bare Rh(111), surface Rh atom (bonded to 9 Rh, and to N and Si of the adsorbate; 0.1 Å above the adsorbate-free surface's top heavy atom) beside reacted SiMe3(NHSiMe3) (split into C4H13NSi2 (on Rh) and 2 × CH3 (on Rh)), coverage 1.01 per nm² / RPBE ΔSCF on r2SCAN+rVV10 geometries (remark: its lab check passed, but had no case like this; other products may be lower) / Rh 3d5/2 binding energy (referenced to the Fermi level, calibrated to one measured line): 307.09 eV / rhodium 3d5/2 core-electron binding energy shift (ΔCEBE) from the same level in the substrate: -0.13 eV